{"formula": "amorphous Si3N4 with 4.3 NH2 and 4.3 NH per nm²", "case": "reaction [C2H3O2]* + Mo(CO)6 → [C2H3O2]Mo(CO)5* + CO at a full inhibitor layer of acetic acid (bound by AcOH + NH2* → C2H3O2* + NH3; 4.3 per nm²), 1.16 nm² cell, gas at 10 Pa", "xc": "transition-state theory on r²SCAN+rVV10", "remark": "not checked against measurements; its edge-sharing tetrahedra may be unusually reactive; one patch of a glass that a learned potential made; the slab has a lower form; with estimated vibrations", "log10 of net reaction events per site per second at 150 °C, disregarding competing reactions": -9.3, "log10 of net reaction events per site per second at 250 °C, disregarding competing reactions": -7.6, "log10 of net reaction events per site per second at 350 °C, disregarding competing reactions": -6.4}
{"formula": "bare Ru(0001)", "case": "reaction AlMe3 → AlMe2* + Me* (AlMe3 = trimethylaluminium) at a full inhibitor layer of aniline (bound by aniline → C6H6N* + ½ H2; 1.9 per nm²), 1.57 nm² cell, gas at 10 Pa", "xc": "transition-state theory on optB88-vdW//r²SCAN+rVV10", "remark": "not checked against measurements; the product can fall back, so it assumes a further step that takes 1 s; with estimated vibrations", "log10 of net reaction events per site per second at 150 °C, disregarding competing reactions": 2.2, "log10 of net reaction events per site per second at 250 °C, disregarding competing reactions": -1.0, "log10 of net reaction events per site per second at 350 °C, disregarding competing reactions": -3.1}
{"formula": "a-SiO2 (4.1 OH/nm²)", "case": "reaction O-H* + AlMe2(OiPr) → O-AlMe2* + iPrOH (AlMe2(OiPr) = isopropoxodimethylaluminium) at a full inhibitor layer of bis(dimethylamino)dimethylsilane (bound by SiMe2(NMe2)2 + H* → SiC4H12N* + C2H7N; 2.1 per nm²), 10 Pa gas pressure, 1.45 nm² cell", "xc": "transition-state theory on rev-vdW-DF2//r²SCAN+rVV10", "remark": "not checked against measurements; from a constrained structure, not a true saddle; one patch of a glass that a learned potential made; the slab has a lower form; the top may be a constrained point on the way into the layer; with estimated vibrations", "log10 of net reaction events per site per second at 150 °C, disregarding competing reactions": 1.9, "log10 of net reaction events per site per second at 250 °C, disregarding competing reactions": 0.9, "log10 of net reaction events per site per second at 350 °C, disregarding competing reactions": 0.2}
{"formula": "a-HfO2 (6.7 OH/nm²)", "case": "reaction O-H* + AlMe2(OiPr) → O-AlMe(OiPr)* + CH4 (AlMe2(OiPr) = isopropoxodimethylaluminium), 10 Pa gas pressure, 1.19 nm² cell", "xc": "transition-state theory on rev-vdW-DF2//r²SCAN+rVV10", "remark": "this method missed its lab check on sticking probabilities; includes a rearrangement of the surface; one patch of a glass that a learned potential made; with estimated vibrations", "log10 of net reaction events per site per second at 150 °C, disregarding competing reactions": 3.8, "log10 of net reaction events per site per second at 250 °C, disregarding competing reactions": 4.3, "log10 of net reaction events per site per second at 350 °C, disregarding competing reactions": 4.3, "log10 of net reaction events per site per second at 450 °C, disregarding competing reactions": 4.3}
{"formula": "clean (110) facet of W", "case": "reaction [S]* + Mo(NMe2)4 → NMe2* + [S]Mo(NMe2)3* (Mo(NMe2)4 = tetrakis(dimethylamido)molybdenum) at a full inhibitor layer of butanethiol (bound by BuSH → C4H9* + S* + ½ H2; 2.7 per nm²), less one molecule per cell,, 10 Pa gas pressure, 1.48 nm² cell", "xc": "transition-state theory on optB88-vdW//r²SCAN+rVV10", "remark": "not checked against measurements; from a constrained structure, not a true saddle; its electronic state is in doubt; the product can fall back, so it assumes a further step that takes 1 s; the top may be a constrained point on the way into the layer; with estimated vibrations", "log10 of net reaction events per site per second at 150 °C, disregarding competing reactions": -6.6, "log10 of net reaction events per site per second at 250 °C, disregarding competing reactions": -8.1, "log10 of net reaction events per site per second at 350 °C, disregarding competing reactions": -9.6}
{"formula": "amorphous Al2O3 with 7.2 OH per nm²", "case": "reaction Mo(MeCp)(CO)2(NO) → Mo(MeCp)(CO)(NO)* + CO (Mo(MeCp)(CO)2(NO) = dicarbonyl(methylcyclopentadienyl)(nitrosyl)molybdenum) at a full inhibitor layer of acetic acid (bound by AcOH + OH* → C2H3O2* + H2O; 5.4 per nm²), less one molecule per cell,, 1.11 nm² cell, gas at 10 Pa", "xc": "transition-state theory on optB88-vdW//r²SCAN+rVV10", "remark": "not checked against measurements; one patch of a glass that a learned potential made; the reference layer relaxed to a lower form; the slab has a lower form; with estimated vibrations", "log10 of net reaction events per site per second at 150 °C, disregarding competing reactions": -26.3, "log10 of net reaction events per site per second at 250 °C, disregarding competing reactions": -21.7, "log10 of net reaction events per site per second at 350 °C, disregarding competing reactions": -18.7}
{"formula": "clean (110) facet of Mo", "case": "reaction AlEt3 → AlEt2* + Et* (AlEt3 = triethylaluminium) at a full inhibitor layer of butanethiol (bound by BuSH → C4H9S* + ½ H2; 5.9 per nm²), 10 Pa gas pressure, 1.54 nm² cell", "xc": "transition-state theory on optB88-vdW//r²SCAN+rVV10", "remark": "not checked against measurements; a higher saddle may lie on the way; an unconfirmed saddle; the inhibitors move aside, over an unknown barrier; the product can fall back, so it assumes a further step that takes 1 s; with estimated vibrations", "log10 of net reaction events per site per second at 150 °C, disregarding competing reactions": -39.8, "log10 of net reaction events per site per second at 250 °C, disregarding competing reactions": -35.1, "log10 of net reaction events per site per second at 350 °C, disregarding competing reactions": -31.9}
{"formula": "TiN(111) surface with a full O monolayer at bulk-continuation N sites, one in three O present as O-H", "case": "reaction O-H* + WF6 → O-WF5* + HF, 10 Pa gas pressure, 0.93 nm² cell", "xc": "transition-state theory on r²SCAN+rVV10", "remark": "this method missed its lab check on sticking probabilities; crowded by its periodic images; the adsorbed molecule is an ion", "log10 of net reaction events per site per second at 150 °C, disregarding competing reactions": 3.7, "log10 of net reaction events per site per second at 250 °C, disregarding competing reactions": 3.1, "log10 of net reaction events per site per second at 350 °C, disregarding competing reactions": 2.7, "log10 of net reaction events per site per second at 450 °C, disregarding competing reactions": 2.4}